Computed values

Within ωB97M-V//r²SCAN+rVV10, the reaction O-H* + Hf(NMe2)4 → O-Hf(NMe2)3* + HNMe2 (Hf(NMe2)4 = tetrakis(dimethylamido)hafnium) at a full inhibitor layer of (dimethylamino)dimethyl(octyl)silane (bound by SiMe2(nOct)(NMe2) + H* → SiC10H23* + C2H7N; 2.8 per nm²), less one molecule per cell, on a-SiO2 (4.1 OH/nm²) (supercell area of 1.45 nm²) (remark: not checked against measurements; one patch of a glass that a learned potential made; the reference layer relaxed to a lower form; the slab has a lower form) is found to have a transition-state energy (relative to the separated reactants) of -0.38 eV, an activation barrier (from the adsorbed state) of 0.61 eV, a reaction energy (from the separated reactants to the adsorbed products) of -1.71 eV and a reaction energy (from the separated reactants to the separated products) of -1.08 eV.
Within optB88-vdW//r²SCAN+rVV10, the reaction [C4H9S]* + MoCl5 → Cl* + [C4H9S]MoCl4 at a full inhibitor layer of butanethiol (bound by BuSH → C4H9S* + ½ H2; 5.3 per nm²) on O-precovered W(110) (θ = 0.5 ML, threefold hollows, 2×1 structure) (supercell area of 1.70 nm²) (remark: not checked against measurements; a higher saddle may lie on the way; an inhibitor lifts off the surface, over an unknown barrier; from a constrained structure, not a true saddle) is found to have a transition-state energy (relative to the separated reactants) of 0.30 eV.
Within rev-vdW-DF2//r²SCAN+rVV10, the reaction HfCp(OMe)3 → Hf(C5H5)(OMe)2* + OMe* (HfCp(OMe)3 = (cyclopentadienyl)trimethoxohafnium) at a full inhibitor layer of acetylacetone (enol) (bound by Hacac → C5H7O2* + ½ H2; 2.7 per nm²) on bare Cu(111) (1.48 nm² cell) (remark: not checked against measurements; an unconfirmed saddle; the inhibitors move aside, over an unknown barrier) is found to have a transition-state energy (relative to the separated reactants) of 0.04 eV, an activation barrier (from the adsorbed state) of 0.50 eV and a shift of the transition-state energy by the inhibitor (inhibited less uninhibited surface, each at its best site) of 0.21 eV.
The reaction MoF6 → MoF5* + F* at a full inhibitor layer of butanethiol (bound by BuSH → C4H9S* + ½ H2; 5.9 per nm²) on bare Mo(110) (1.54 nm² cell) was studied in r²SCAN+rVV10 (remark: not checked against measurements; the inhibitors move aside, over an unknown barrier; the top may be a constrained point on the way into the layer), where its transition-state energy (relative to the separated reactants) equals -0.17 eV and its shift of the transition-state energy by the inhibitor (inhibited less uninhibited surface, each at its best site) equals 3.21 eV.
Within r²SCAN+rVV10, the reaction [C5H14NSi]* + Ru(acac)3 → acac* + [C5H14NSi]Ru(acac)2* (Ru(acac)3 = tris(acetylacetonato)ruthenium) at a full inhibitor layer of (dimethylamino)trimethylsilane (bound by SiMe3(NMe2) → SiC5H14N* + ½ H2; 1.9 per nm²) on clean Ru(0001) (supercell area of 1.57 nm²) (remark: not checked against measurements; from a constrained structure, not a true saddle) is found to have a transition-state energy (relative to the separated reactants) of 2.85 eV and an activation barrier (from the adsorbed state) of 3.76 eV.
Within rev-vdW-DF2//r²SCAN+rVV10, the reaction [C8H18O3P]* + Ru(tmm)(CO)3 → [C8H18O3P]Ru(tmm)(CO)2* + CO (Ru(tmm)(CO)3 = tricarbonyl(trimethylenemethane)ruthenium) at a full inhibitor layer of octylphosphonic acid (bound by OctPO3H2 → PC8H18O3* + ½ H2; 5.0 per nm²) on bare TiN(100) surface (supercell area of 1.78 nm²) (remark: not checked against measurements; from a constrained structure, not a true saddle) is found to have a transition-state energy (relative to the separated reactants) of 4.35 eV and an activation barrier (from the adsorbed state) of 4.65 eV.
The reaction [C8H17S]* + Hf(NMe2)4 → NMe2* + [C8H17S]Hf(NMe2)3 (Hf(NMe2)4 = tetrakis(dimethylamido)hafnium) at a full inhibitor layer of 1-octanethiol (bound by OctSH + OH* → C8H17S* + H2O; 4.2 per nm²) on amorphous HfO2 with 6.7 OH per nm² (1.19 nm² cell) was studied in optB88-vdW//r²SCAN+rVV10 (remark: not checked against measurements; a higher saddle may lie on the way; from a constrained structure, not a true saddle; one patch of a glass that a learned potential made), where its transition-state energy (relative to the separated reactants) equals 2.01 eV and its activation barrier (from the adsorbed state) equals 2.91 eV.
Within rev-vdW-DF2//r²SCAN+rVV10, the reaction HfCl4 → HfCl3* + Cl* at a full inhibitor layer of 3-hexyne (bound by hexyne → C6H10*; 0.6 per nm²) on disordered RuO2 on Ru(0001) with an OH density of 3.8 nm⁻² (ruthenium native-oxide model) (supercell area of 1.57 nm²) (remark: not checked against measurements; its electronic state is in doubt; one patch of a glass that a learned potential made) is found to have a transition-state energy (relative to the separated reactants) of -1.82 eV, an activation barrier (from the adsorbed state) of 0.32 eV, a shift of the transition-state energy by the inhibitor (inhibited less uninhibited surface, each at its best site) of -0.17 eV and a reaction energy (from the separated reactants to the adsorbed products) of -1.82 eV.
The reaction Ru(EtCp)(dmpd) → C14H19Ru* + H* (by C-H scission; Ru(EtCp)(dmpd) = (2,4-dimethylpentadienyl)(ethylcyclopentadienyl)ruthenium) on clean Co(0001) (supercell area of 0.84 nm²) was studied in r²SCAN+rVV10 (remark: this method missed its lab check on barriers; crowded by its periodic images; the saddle may be that of another motion), where its transition-state energy (relative to the separated reactants) equals -0.68 eV.
The reaction MoF6 → MoF5(Cl)* + F* (in which the surface's Si-Cl bond parts, with what it took from the surface in brackets) on Cl- and NH-capped β-Si3N4(0001) (6.0 and 6.0 sites/nm², respectively) (supercell area of 1.50 nm²) was studied in HSE06-D3(BJ)//r²SCAN+rVV10 with a ωB97M-V cluster correction (remark: r2SCAN+rVV10 missed its lab check on barriers), where its transition-state energy (relative to the separated reactants) equals 1.54 eV.
The reaction O-H* + MoCl5 → O-MoCl4* + HCl at a full inhibitor layer of phenylphosphonic acid (bound by PhPO3H2 + OH* → PC6H6O3* + H2O; 3.6 per nm²) on a-Al2O3 (7.2 OH/nm²) (supercell area of 1.11 nm²) was studied in HSE06-D3(BJ)//r²SCAN+rVV10 (remark: not checked against measurements; a higher saddle may lie on the way; one patch of a glass that a learned potential made; the slab has a lower form), where its transition-state energy (relative to the separated reactants) equals 2.74 eV, its activation barrier (from the adsorbed state) equals 3.85 eV and its shift of the transition-state energy by the inhibitor (inhibited less uninhibited surface, each at its best site) equals 4.19 eV.